DFT results

compound & space group & theory & remark & volume [Å³ per atom] \\
\hline
copper chromium oxide Cu$_2$CrO$_2$ & No. 164 & PBEsol+U & not the ground state & 11 \\